compound & space group & case & theory & remark & result \\
\hline
antipolar orthorhombic (Pbca) Hf₀.₅Zr₀.₅O₂ doped with 6.25 cat.% Ga, charge-compensated by oxygen vacancies on 1.56% of the O sites & - & in-plane lattice fixed to the polar phase's (111) plane at +2% biaxial strain, most stable orientation of this phase, one Hf₁₅Zr₁₅Ga₂O₆₃ special quasirandom structure & HSE06 on r²SCAN+rVV10 geometries & not checked against measurements & E_HOMO − E_HOMO(polar Pca2_1 film), anion-aligned -0.04 eV; CBO with respect to the polar Pca21 film, aligned at the anions 0.30 eV \\
amorphous In-Ga-Zn oxide (In:Ga:Zn = 2:2:1) & - & O atom (bonded to 1 In, 2 Ga and 1 Zn at 1.94 to 2.36 Å), defect-free, quenched sample 4 & LAK on r²SCAN geometries & such values missed their lab check; a learned potential made the glass & electric quadrupole coupling constant C_Q of the O-17 nucleus 3.57 MHz \\
a free-standing (010) film of 6 cation layers cut from polar orthorhombic (Pca21) HfO2 & - & polar axis c, with 2 HCl taken up on each face per 26 Å² cell & r²SCAN+rVV10 & not checked against measurements & surface energy (mean of both faces, relative to the crystal and free HCl at 0 K) -0.24 J/m²; excess energy over the bulk monoclinic (P21/c) polymorph and free HCl molecules at 0 K -21.9 meV per cation; polymorph energy of the bulk from which the slab was cut, measured from the monoclinic (P21/c) bulk 44.8 meV per cation; integral adsorption energy per HCl, starting from the uncovered film (negative for exothermic uptake) -2.114 eV \\
amorphous InGaZnO₄ quenched at 3 K/ps & - & O atom (bonded to 1 In and 2 Ga; 2.70 Å from the defect) at interstitial H (charge -1; as a hydroxyl; nearest metals Ga at 2.3 Å, Zn at 2.5 Å, Zn at 2.6 Å, In at 3.0 Å and Zn at 3.1 Å) & r²SCAN & not checked against measurements; a learned potential made the glass; it may ionize in a larger cell; metals trap two of the electrons, and in HSE06 such forms are almost never as stable as charge +1; without the cell's charged background, about 0.2 eV higher per unit of positive charge; with the core hole its sign may differ & initial-state oxygen 1s core-electron binding energy minus its mean value in the film without defects 0.25 eV; defect-induced initial-state shift in the O 1s binding energy of the same atom 0.58 eV \\
AlN(0001), with NH2 on three in four of the top Al atoms and NH3 on the rest, after replacing 3.0 NH2 per nm² by F & - & removal of one surface atom as AlF3(g), 1.00 nm² cell & r²SCAN+rVV10 & not checked against measurements; an upper bound; the polar slab has an unscreened field & E_rem, lowest value among the sites found, any ligands sourced from the surface 8.96 eV \\
Nd-doped layered hexagonal AlN (33.3% of cation sites, layers held flat) & - & zero stress, one Al₃₂Nd₁₆N₄₈ special quasirandom structure (SQS) & r²SCAN & not checked against measurements & energy referenced to the wurtzite polymorph 287.1 meV per formula unit \\
the gas-phase ion-pair formation e⁻ + Al(O2CH)3 → Al(O2CH)2⁺ + O2CH⁻ + e⁻ & - & - & PBE0-D3(BJ)//ωB97X-D3(BJ) & not checked against measurements & E_th (thermochemical, 0 K) 8.57 eV \\
[Mn(HO₂)₂(H₂O)₄] in aqueous solution & - & octahedral, sextet, ligand bound by 2 O, protonated at O ×2; ligand, in any protonation state: peroxide & ωB97M-V/SMD//B3LYP-D4 with no outer waters & - & IAO net charge q(Mn) 1.42 e; avg. IAO charge on a bound HO₂ ligand -0.78 e; ⟨q_IAO⟩ of the H₂O ligands 0.03 e; IAO charge on the most positive H 0.428 e; atomic spin population of manganese 4.77 \\
adsorbed H monomer on clean θ-TaN(0001) (Ta-terminated) & - & - & r²SCAN+rVV10 & this method missed its lab check on barriers; the program warned about an electronic state; the slab's magnetism may be an artefact & surface migration energy by the hopping mechanism, easiest direction 0.338 eV \\
a-InGaZnO (In:Ga:Zn = 3:1:1) & - & O atom (bonded to 3 In; 3.99 Å from the defect) at an O vacancy holding two H (charge 0; as two H on metals; the missing O was bonded to 1 In and 3 Zn; nearest metals Zn at 1.9 Å, Zn at 2.1 Å, In at 2.1 Å, Zn at 2.8 Å and Zn at 3.3 Å) & LAK on r²SCAN geometries & such values missed their lab check; a learned potential made the glass & electric quadrupole coupling constant C_Q of the O-17 nucleus 4.80 MHz \\
bare Cu(100) & - & reaction aniline → C6H6N* + H* (by C-H scission), 1.01 nm² cell & RPBE//r²SCAN+rVV10 & r2SCAN+rVV10 missed its lab check on barriers & transition-state energy relative to the adsorbed state 1.05 eV; E_TS relative to the separated reactants 1.82 eV \\
S substituting for Si at the coincidence interface of B20 CoSi(001) with Ru(0001) & - & substituting on the most open Si site, one solute atom per 0.96 nm², matched at 5:15 surface cells, rotated by 11.6°, Ru strained by 2.5% and -1.4% & r²SCAN & not checked against measurements; an idealized interface, with no sites tried inside the Ru; the host has moments that may be an artifact; the interface was relaxed in a higher electronic state & segregation energy E_seg (zero: solute substituting in bulk CoSi, negative: bound) -1.01 eV \\
a-InGaZnO (In:Ga:Zn = 4:2:3) & - & O atom (neighbours Ga at 1.84 Å (which has 4 O), Ga at 1.86 Å (4 O), Ga at 1.94 Å (5 O)), pristine structure from quench run 4 & HSE06 ΔSCF on r²SCAN geometries & not checked against measurements; a learned potential made the glass & core-electron binding energy shift ΔCEBE of O 1s from the O mean in the defect-free film 0.69 eV \\
gas-phase dissociation GaMe2(OiPr) → GaMe2 + OiPr & - & - & r²SCAN-D4//ωB97X-D3(BJ) & not checked against measurements & ΔE_diss(0 K) 3.94 eV \\
clean (110) surface of tungsten & - & reaction HfCp(NMe2)3 → C11H22HfN3* + H* (by C-H scission; HfCp(NMe2)3 = (cyclopentadienyl)tris(dimethylamido)hafnium) at a full inhibitor layer of trimethoxy(propyl)silane (bound by Si(nPr)(OMe)3 → SiC5H13O2* + CH2O* + ½ H2; 2.0 per nm²), cell footprint 1.48 nm² & r²SCAN+rVV10 & the inhibitors move aside, over an unknown barrier & q_B(reacting W, TS) from Bader charge analysis 0.24 e; q_B(reacting C, TS) from Bader charge analysis 0.29 e; q_B(reacting H, TS) from Bader charge analysis -0.29 e \\
amorphous SiO₂ surface with 4.1 OH groups per nm² & - & loss peak (mostly the O-H stretch of hydrogen-bonded OH bonded to Mo and Si) in the infrared difference spectrum (after less before, reacting groups only, field normal to the surface, 20 cm-1 line width) of the step O-H* + O-MoCl4* → (O)2MoCl3* + HCl (earlier: MoCl5 binds at O-H and loses Cl as HCl), cell covering 1.5 square nanometres & r²SCAN+rVV10 & not checked against measurements; one small patch, and a learned potential made the glass; the product may have lower forms & integrated IR intensity of a single line as high as the loss peak, per cell 1.6 km/mol \\
the reaction CH3C* + O* → CH2C* + OH* on Mo(110) & - & - & optB88-vdW//rev-vdW-DF2 & the same calculation in rev-vdW-DF2 missed its lab check & activation energy relative to the separately adsorbed reactants 1.67 eV \\
N on O's site in amorphous In2O3 & - & at an O site originally bonded to In at 2.09 Å, In at 2.14 Å, In at 2.21 Å, In at 2.27 Å, Fermi level at the conduction band minimum, against ½N2 and ½O2 & DD-PBE0 & a learned potential made the glass; not checked against measurements, and a related check on crystals missed; one site in one model & formation energy of the defect in the +1 charge state 5.38 eV; formation energy of the defect in the -1 charge state 4.21 eV \\
Ti & P63/mmc & B migration by the interstitial mechanism, in the slowest direction, along [001] & r²SCAN+rVV10 + harmonic transition-state theory on rescaled r²SCAN geometries and vibrations & the same calculation in r2SCAN missed its lab check on diffusivities & log₁₀[D(100 °C)/(m² s⁻¹)] -24.7; log₁₀[D(400 °C)/(m² s⁻¹)] -16.2; log₁₀[D(800 °C)/(m² s⁻¹)] -12.2; Arrhenius activation energy E_a of diffusion at 400 °C 1.42 eV; log₁₀[D₀/(m² s⁻¹)] at 400 °C -5.5 \\
Cs2AgAuCl6 & Fm-3m & r2SCAN structure & r²SCAN + spin-orbit coupling & without dispersion, so weakly bound layers or chains may lie too far apart & average Fermi velocity 5.92 ×10⁵ m/s \\
free-electron attachment to gas-phase Ag(NH₃) producing the atomic silver anion and neutral NH₃ & - & - & r²SCAN-D4//ωB97X-D3(BJ) & not checked against measurements & E_th (thermochemical, 0 K) -0.90 eV \\
O_Se adjacent to V_Se in the same Se plane, free-standing 2H-WSe₂ single layer & - & - & r²SCAN+rVV10 & a lower bound, as the guest's own compounds aren't counted; not checked against measurements & neutral defect formation energy (W-rich, O from O₂ gas) -0.50 eV; neutral defect formation energy (Se-rich, O from O₂ gas) 1.12 eV \\
2×1-reconstructed (100) face of silicon with one hydrogen atom chemisorbed on every dimer atom & - & band of the bend of SiH bonded to three Si (2 modes per cell) at the reacting site before the step Si-H* + BCl3 → Si-BCl2* + HCl, cell covering 1.2 square nanometres & r²SCAN+rVV10 & not checked against measurements; this method's intensities are noisy on Si and Ge, and weak ones by twofold or more & IR band intensity per simulation cell (electric field along the surface normal) 0.9 km/mol \\
single Ge atom inserted into an amorphous SiCN:H network with 39 at.% H & - & charge state q = 0, lowest-energy site per supercell, averaged over supercells & r²SCAN & not checked against measurements; the glass is a bond-switching model & solution energy with bulk germanium as the reference state 1.21 eV; solution energy with a gas-phase Ge atom as reference -2.67 eV \\
bare TiN(100) surface & - & reaction [C4H10O3Si]H* + MoCl5 → [C4H10O3Si]MoCl4* + HCl at a full inhibitor layer of butyltrihydroxysilane (bound by Si(nBu)(OH)3 → SiC4H11O3* + ½ H2; 5.6 per nm²), lateral cell area 1.78 nm², under 10 Pa of gas & transition-state theory on rev-vdW-DF2//r²SCAN+rVV10 & not checked against measurements; from a constrained structure, not a true saddle; its electronic state is in doubt; the adsorbed precursor is ionized, so this holds only at about one per cell; with estimated vibrations & log10 k_fwd (k_fwd in s⁻¹, adsorbed reactant) at 400 °C -30.9 \\
Mg-doped (112̄1)[11̄00] symmetric tilt GB in hcp Ru & - & solute coverage of one atom per 0.84 nm² & PBEsol & only its sign in r2SCAN was checked against measurements & Rice-Wang strengthening energy per solute atom (positive = strengthening, negative = embrittling), solute in its most stable site on either fracture surface -1.96 eV \\
the gas-phase reaction Si(nPr)Cl3 + H2O → SiCl3(OH) + C3H8 & - & - & ωB97M-V//PBE0-D3(BJ) & not checked against measurements; the barrier from the reactants' complex may be much higher & enthalpy of activation, ΔH‡, at T = 298 K for a single step, with separated reactants as the zero of enthalpy 187.5 kJ/mol; one-step Gibbs free energy barrier at 298 K and 1 bar relative to the separated reactants 234 kJ/mol; one-step Gibbs free energy barrier at 500 K and 1 bar relative to the separated reactants 266 kJ/mol; one-step Gibbs free energy barrier at 700 K and 1 bar relative to the separated reactants 298 kJ/mol \\
gaseous TaCl4(StBu) & - & name: (tert-butanethiolato)tetrachlorotantalum & binary-encounter-Bethe (BEB) theory on Hartree-Fock orbitals with an ωB97M-V threshold & not checked against measurements; Hartree-Fock's electronic state may differ from DFT's & total electron-impact ionization cross section at 70 eV 28.9 Å²; total electron-impact ionization cross section at 100 eV 28.0 Å²; total electron-impact ionization cross section at 200 eV 22.0 Å²; total electron-impact ionization cross section at 500 eV 12.7 Å²; total electron-impact ionization cross section at 1000 eV 7.68 Å² \\
the reaction Al(CH3)3* + RhCl3* → Al(CH3)3Cl* + RhCl2* on Rh(111) & - & - & harmonic transition-state theory on RPBE//rev-vdW-DF2 & a pose with a barely broken bond is lower; close to its periodic image, so may depend on the cell's size; only an estimate, as no saddle converged; further bonds break past the saddle & log10(k_rev/s⁻¹) at 300 °C, per site at unit coverages 7.6 \\
MgAu₂Ga & P6₃/mmc & - & r²SCAN & not checked against measurements & combined area of the spin-up and spin-down Fermi surfaces 21.7 Å⁻²; average Fermi velocity 12.3 ×10⁵ m/s; g(E_F), electronic density of states per atom at the Fermi level 0.209 states/(eV atom) \\
P at the coincidence-lattice interface between Cu(111) and Si-terminated 3C-SiC(111) & - & 0.72 nm² of interface per solute atom, surface cell ratio 13:9, relative rotation 13.9°, residual SiC strain -1.4% / -1.4% & r²SCAN & not checked against measurements; an idealized interface, with no sites tried inside the SiC; the conductor would break within itself first; includes a transfer of charge that parted faces wouldn't have & ΔE_seg^s, bulk Cu substitutional site → SiC fracture surface (negative if segregation is favored) -2.31 eV \\
t-phase (P42/nmc) Hf₀.₅Zr₀.₅O₂ with Y and Ge dopants on 6.25% and 3.12% of the cation sites and compensating vacancies on 1.56% of the O sublattice & - & zero stress, one Zr₁₅Hf₁₄Y₂GeO₆₃ special quasirandom structure (SQS) & HSE06 & not checked against measurements & shortest axis of the pseudocubic unit cell 5.086 Å; intermediate edge length of the pseudocubic cell 5.086 Å; longest cell edge in the pseudocubic setting 5.164 Å \\